First-principles data

When a freestanding (001)-oriented tetragonal Hf0.5Zr0.5O2 (P42/nmc) thin film with a thickness of 6 cation layers (indexing cell: 3.6 × 3.6 × 5.2 Å, cation order: alternating Hf/Zr planes, surface cell: 1×2, adsorbates: none) is calculated with r2SCAN+rVV10 (remark: not checked against measurements; it may have no barrier to the lower form; only metastable), the tensile (+) or compressive (−) surface stress along the cell's 5.06 Å axis is 2.04 N/m, the diagonal component of the surface stress tensor perpendicular to the 5.06 Å lattice vector (tension taken as positive) is 2.14 N/m and the absolute in-plane shear surface stress parallel to the 5.06 Å cell edge is 5.99 N/m.
When an isolated slab with 8 metal-atom layers built from bulk ferroelectric Pca21 ZrO2 in the (101) orientation (polar along c, each face carrying 1 H2O per 37 Å² cell, with 1 H⁺ fewer on the positive face and 1 more on the negative face) is calculated with r2SCAN+rVV10 (remark: not checked against measurements), the tensile (+) or compressive (−) surface stress along the cell's 5.06 Å axis is 0.65 N/m, the diagonal component of the surface stress tensor perpendicular to the 5.06 Å lattice vector (tension taken as positive) is 4.61 N/m and the absolute in-plane shear surface stress parallel to the 5.06 Å cell edge is 0.68 N/m.